Lu2Si2O7 (C2/m), Cd substituting for Lu, 1 in 6
functional: r2SCAN
substitution energy E_sub: 8.77 eV

monoclinic Al₅Pd₆ (C2/m), Cu_Pd center (13-fold site), substituted fraction x = 1/18
functional: r²SCAN-L
remark: doubtful: it includes the strain energy of another functional's geometry
substitution energy E_sub: 1.11 eV

beta-cristobalite silica (I4̄2d), Pd_Si center, substituted fraction x = 1/16
functional: HSE06
substitution energy E_sub: 11.65 eV

rocksaline MoMgN₂, Ga_Mg center, substituted fraction x = 1/8
functional: r2SCAN
substitution energy E_sub: 3.48 eV

Ca2Zn7Al (P-4m2), Ta substituting for Ca, 1 in 8
functional: rev-vdW-DF2
remark: doubtful: it includes the strain energy of another functional's geometry
substitution energy E_sub: 2.80 eV

rock-salt TaC (Fm-3m), Zr substituting for Ta, 1 in 27
functional: PET-MAD-S 1.6 (machine-learned potential)
substitution energy E_sub: -0.74 eV

tetragonal SnTiSc₂N (P4/mmm), As_N center, substituted fraction x = 1/6
functional: SevenNet-l3i5 (machine-learned potential)
substitution energy E_sub: 3.46 eV

Cd4S3Se (P-4m2), In substituting for Cd (next to 2 S and 2 Se), 1 in 16
functional: PET-OMat-S+D3(BJ) (machine-learned potential)
substitution energy E_sub: 0.30 eV